{"compound": "D019 WIr₃", "space_group": "P6₃/mmc, #194", "method": "rSCAN", "remark": "doubtful: it includes the strain energy of another functional's geometry", "heat of formation [eV per atom]": -0.36}
{"compound": "NbMoCN", "space_group": "P3̄m1, #164", "system": "m/n superlattice, m = 2, n = 2", "method": "RPA@r2SCAN", "heat of formation [eV per atom]": -0.45}
{"compound": "LaYAu₂O₄", "space_group": "P6̄m2, #187", "system": "m/n superlattice, m = 2, n = 2", "method": "mBJ", "remark": "doubtful", "reciprocal of the direction-averaged inverse hole effective mass [m₀]": 3.224}
{"compound": "Co₄Mn₂GaSi", "space_group": "P4/mmm, #123", "system": "m/n superlattice, m = 1, n = 1", "method": "r2SCAN", "net spin moment [μB/atom]": 1.13}